CH<sub>3</sub>C(C)CHC(CH<sub>3</sub>)CO on Ru(0001) was studied in rev-vdW-DF2, where its nearest surface Ru distance from adsorbate C equals 1.97 Å, its nearest surface Ru distance from adsorbate O equals 2.08 Å, its r<sub>max</sub>(C–C), adsorbate-internal bonds equals 1.51 Å and its C–O bond length in the adsorbate equals 1.30 Å.